Computed values

hexagonal GaIr3Zr3Si2 (10-10) [P-62m] was studied in PBEsol, where its surface energy equals 2.49 J/m2.
The (01-18) surface of Zr3WRe5 [R-3m] was studied in r2SCAN, where its surface energy equals 3.01 J/m2.
Within r2SCAN, tetragonal ZnAg2SiSe4 (1 2 1) [I-4] is found to have a surface energy of 0.40 J/m2.
cubic Ni4Zr4Ge3Si (1 1 0) [P-43m] (no spin) was studied in r²SCAN+rVV10, where its surface energy equals 2.69 J/m2.
hexagonal HfBe2N2 (0001) [P6_3/mmc] was studied in r2SCAN, where its surface energy equals 1.12 J/m2.
Within r²SCAN+rVV10, cubic Ga3Ba12O4 (1 1 0) [Im-3] is found to have a surface energy of 0.48 J/m2.
Within r2SCAN, the (210) surface of Mo2C [Pnnm] is found to have a surface energy of 2.79 J/m2.
orthorhombic Ru2GdSi (1 5 1) [Cmcm] was studied in r2SCAN, where its surface energy equals 1.89 J/m2.
monoclinic Hf2KS4 (1 2 -2) [P2_1/m] was studied in r2SCAN, where its surface energy equals 0.43 J/m2.
Within r2SCAN, trigonal Sc6K2S9 (0001) [P-31m] is found to have a surface energy of 0.19 J/m2.
Within r2SCAN, monoclinic GaCu3Ni9V3 (0 0 1) [P2_1/m] (no spin) is found to have a surface energy of 1.27 J/m2.
hexagonal Al3PtNi2La3 (11-20) [P-62m] (no spin) was studied in r2SCAN, where its surface energy equals 1.13 J/m2.
hexagonal CdNa2 (0001) [P6_3/mmc] was studied in r²SCAN+rVV10, where its surface energy equals 0.36 J/m2.
hexagonal HfSe (11-20) [P-6m2] was studied in r2SCAN, where its surface energy equals 1.61 J/m2.
Within r2SCAN, monoclinic Ni20Mo3B6 (2 0 1) [C2/m] (no spin) is found to have a surface energy of 2.55 J/m2.
antiperovskite InLa3O (1 0 0) was studied in r²SCAN+rVV10, where its surface energy equals 1.07 J/m2.